Compound & Case & Functional & Remark & Theoretical bandgap shift of the undoped host with the same number of holes and a uniform compensating background [eV] & Drude effective mass of the pure host with as many valence-band holes on a homogeneous negative background [mₑ] & ħω_p (unscreened, undoped host with jellium background, equal hole density) [eV] \\
\hline
heavily carbon-doped BP (F-43m, 1.3×10²¹ dopant atoms/cm³ on 3.12% of the phosphorus sites) & without spin-orbit coupling, periodic arrangement of neutral dopant atoms, undoped bulk r2SCAN cell dimensions & DFT-r2SCAN & the same calculation in HSE06 missed its lab check & 0.020 & 0.417 & 2.11 \\